Simulation summary

initially bare Mo(110), then modified (added Br: 10.7 per nm²), recoil ejection of Br from the surface, kick along the outward normal to the Br atom, which has 1 Br-Mo bond to the surface and is outermost, 0.84 nm² cell at 0 K | r²SCAN | length of its Br-Mo bond to the surface (before the kick) 2.67 Å | Bader charge of the kicked Br (before the kick) -0.53 e | mean Bader charge of the Mo bonded to it (before the kick) 0.26 e